Calculated properties

We ran r²SCAN+rVV10 on a surface O atom (bonded to 3 Hf, and to Al of the adsorbate; 3.1 Å below the adsorbate-free surface's top heavy atom) beside intact adsorbed AlEt3 on amorphous HfO2 with 6.7 F per nm² (coverage 0.84 per nm²) (remark: one small patch, and a learned potential made the glass; the surface is metastable, as it has a lower form) and found that its shortest bond length O-Hf is 2.18 Å, its longest bond length O-Hf is 2.28 Å and its bond length O-Al (to the adsorbate) is 1.89 Å.